Simulation summary

compound, space group, case, method, electron affinity [eV]
Ba3SrMo4O16, P1, "(01-1) surface, ending in BaSr over 2 O, from the bulk band edges", HSE06, 1.42
Mg3HgSe4, Pmn21, "(100) surface, ending in MgHgSe2 over Mg2Se2, from the bulk band edges", HSE06, 4.11
β-KBiSe2, -, "(10-14) face, outermost layer Se, subsurface KBi, from the bulk band edges", HSE06, 3.33
ordered CuGa0.5Al0.5Te2, I-4, "(001) face, outermost layer Ga (out of CuGa), subsurface 2 Te, from the bulk band edges", HSE06, 3.46